DFT results

At the r2SCAN level, a Ga atom (bonded to 4 O; 3.08 Å from the defect) at interstitial H (charge -1; as a hydroxyl; nearest metals Ga at 2.4 Å, In at 2.6 Å, Ga at 2.7 Å, Ga at 2.9 Å and Zn at 3.1 Å) in amorphous InGaZnO4 (cooled at 3 K/ps) (remark: not checked against measurements; a learned potential made the glass; metals trap two of the electrons, and in HSE06 such forms are almost never as stable as charge +1; without the cell's charged background, about 0.2 eV higher per unit of positive charge; with the core hole its sign may differ) shows an initial-state gallium 1s core-electron binding energy minus its mean value in the film without defects of 0.53 eV and a defect-induced initial-state shift in the Ga 1s binding energy of the same atom of 0.01 eV.